DFT results

| Formula | System | Method | Remark | Result |
|---|---|---|---|---|
| pristine NiSi(010) in the Pnma setting with b as the smallest lattice parameter | Cl atom (bonded to Al, and to Si of the surface) of intact adsorbed AlMeCl2, coverage 0.89 per nm² | r²SCAN ΔSCF on r²SCAN+rVV10 geometries | not checked against measurements; the thin slab distorts; the surface is metastable, as it has a lower form; at best metastable, as a reacted form is lower | core-level Cl 2p3/2 binding-energy shift (relative to Cl bonded to Al in gaseous AlMeCl2, after adding the adsorbate-free surface's work function) -1.67 eV; initial-state part of the Cl 2p3/2 shift (relative to Cl bonded to Al in gaseous AlMeCl2, after adding the adsorbate-free surface's work function) 1.17 eV; final-state (screening) part of the Cl 2p3/2 shift (relative to Cl bonded to Al in gaseous AlMeCl2, after adding the adsorbate-free surface's work function) -2.84 eV |
| clean Ir(111) surface | Cl atom (in Cl4Ta; bonded to Ta, and to Ir of the surface; one of 3 alike) of the adsorbed product of the step TaCl5 → TaCl4* + Cl*, coverage 0.98 per nm² | PBEsol ΔSCF on r²SCAN+rVV10 geometries | not checked against measurements; the product may have lower forms | ΔE_B(Cl 2p3/2) + Φ(adsorbate-free surface), relative to the average over 5 Cl bonded to Ta in gaseous TaCl5 -1.58 eV |
| hydroxylated (0001) surface of hexagonal La2O3 with 10.0 OH groups per nm² | Cl atom (in AlClHO; bonded to Al; accepting an H bond from O) of the adsorbed product of the step O-AlCl2* + H2O → O-AlCl(OH)* + HCl (earlier: AlCl3 monomer binds at O-H and loses Cl as HCl), coverage 0.83 per nm² | HSE06 ΔSCF on r²SCAN+rVV10 geometries | not checked against measurements; one of several forms of this termination; the surface is metastable, as it has a lower form; the product may have lower forms; a little less sure, as it converged slowly | Cl 2p3/2 core-electron binding energy shift (ΔCEBE) relative to Cl bound to Al in an isolated AlCl3 molecule -3.44 eV |
| clean Pd(111) surface | Cl atom (in Cl4Mo; bonded to Mo, and to Pd of the surface; one of 4 alike) of the adsorbed product of the step MoCl5 → MoCl4* + Cl*, coverage 0.95 per nm² | RPBE ΔSCF on r²SCAN+rVV10 geometries | not checked against measurements; may be in another magnetic state; the product may have lower forms | Cl 2p3/2 binding energy shift relative to Cl bonded to H in gas-phase HCl (work function of the adsorbate-free surface added) -4.36 eV |